r2SCAN meta-GGA gives ScNb8 (I4/mmm) a density of states within about 0.4 eV of the Fermi level of 1.305 states/eV per atom.

r2SCAN meta-GGA gives substitutional Zn on the Co site (Zn_Co) (site 1 of 2) in Sc5Co4Ni (P4/mmm) (1 out of 16) a lattice constant a of 3.162 Å, a lattice constant c of 15.73 Å, a mean distance from the doped site to its 8 nearest neighbours of 2.810 Å and a change in volume per atom of 1.556 %.

r2SCAN meta-GGA gives a neutral S-site vacancy (V_S) (4-fold site) in picotpaulite (Fe2TlS3) (24-atom simulation cell, with respect to the elemental phases) (remark: doubtful) a defect formation energy of 0.78 eV.

HSE06 hybrid DFT predicts that the (001) surface of VTaO4 (P21/c) (7.5 Å film) has an electron affinity of 3.67 eV.

r2SCAN meta-GGA predicts that the (100) surface of PbO2 (C2/m) (7.8 Å film) has a mean distance to the nearest neighbour of 2.132 Å, a distance between the film's outermost nuclei of 7.101 Å and a shortest distance between two atoms of 2.116 Å.

DFT (PBEsol) predicts that neutral C at an interstitial site (C_i) in MgAg8Sn2 (P-1) (33-atom simulation cell, with respect to the elemental phases) has a defect formation energy of 3.58 eV.

PET-OMAD-S (machine-learned potential) predicts that InVSe2(11-20) surface (P-6m2) (9.8 Å slab) has a surface energy of 0.86 J/m².

r2SCAN meta-GGA gives Ti2TaZn6 (P6/mmm) a density of states within about 0.4 eV of the Fermi level of 0.621 states/eV per atom.

DFT-LDA gives Na substituting for Zr in ZrTiSe4 (P2/m) (1 in 4) a density of states within about 0.4 eV of the Fermi level of 0.277 states/eV per atom.

r2SCAN meta-GGA gives Al2YBiO6 (Cm) an energy of formation of -2.88 eV per atom.

HSE06 hybrid DFT gives Mn3Fe4Co2Ni(110) surface (Pmmm) (8.0 Å slab) (remark: doubtful) a work function of 4.95 eV.

r2SCAN meta-GGA predicts that substitutional Si on the As site (Si_As) (site 2 of 2) in ordered GaP0.5As0.5 (Cm) (12.5% Si doping) has a lattice constant a of 14.62 Å, a lattice constant b of 3.885 Å, a lattice constant c of 6.807 Å, a mean distance from the doped site to its 4 nearest neighbours of 2.383 Å and a change in volume per atom of -0.237 %.

PBEsol+DMFT predicts that Ru2CoAl3 (P4/mmm) has a largest lasting moment of a d shell in the paramagnet of 0.136 μB, a largest instantaneous moment of a d shell of 1.379 μB and a mass enhancement of the quasiparticles of 1.246.

DFT (PBEsol) gives 211 MAX phase Ta2AlC a volume of 14.1 Å³ per atom.

vdW-DF2 predicts that ScFe2CP (Cmcm) has a density of states within about 0.4 eV of the Fermi level of 0.605 states/eV per atom.

r2SCAN meta-GGA gives substitutional Cd on the Si site (Cd_Si) in SrSiO3 (Pm-3m) (1 out of 8) a net spin moment of the cell of 2 μB and a largest spin moment on one atom of 0.440 μB.

PET-OMAD-S (machine-learned potential) predicts that TaIrRh (P63/mmc) has a shear modulus (Hill average) of 116.2 GPa, a Young's modulus (Hill average) of 308.1 GPa, an elastic constant C11 of 486.4 GPa, an elastic constant C12 of 257.9 GPa, an elastic constant C13 of 159.3 GPa and an elastic constant C33 of 532.1 GPa.

HSE06 hybrid DFT gives the (010) surface of Ga3Al2P4Sb (Cm) (5.9 Å film) an ionization potential of 5.76 eV.

vdW-DF2 predicts that substitutional Mn on the Ni site (Mn_Ni) in LaNi2Ag3 (P6/mmm) (1 out of 12) has a density of states within about 0.4 eV of the Fermi level of 0.563 states/eV per atom, a spin polarisation near the Fermi level of -11.35 %, a net spin moment of the cell of 3.723 μB and a largest spin moment on one atom of 3.613 μB.

GFN1-xTB (tight binding) gives Al5GaP4As2 (Cm) a volume of 21.6 Å³ per atom.

DFT (PBEsol) gives Ba2Ag3In6(10-10) surface (P-62m) (22.3 Å slab) (remark: doubtful) a density of states within about 0.2 eV of the Fermi level of 0.425 states/eV per atom.

PET-MAD-S 1.6 (machine-learned potential) gives Fr2TeS2 (Cmc21) a shear modulus (Hill average) of 4.28 GPa, a Young's modulus (Hill average) of 11.58 GPa, a Poisson's ratio (Hill average) of 0.351, a longitudinal speed of sound in a polycrystal of 1.860 km/s, a transverse speed of sound in a polycrystal of 0.891 km/s and an elastic Debye temperature of 87.77 K.

HSE06+D3(BJ) predicts that Sb substituting for S (site 2 of 2) in SeS (P212121) (1 in 16) has a substitution energy of 0.64 eV.

rev-vdW-DF2 predicts that Ta2MoS5Se (Cm) has a density of states within about 0.4 eV of the Fermi level of 0.583 states/eV per atom.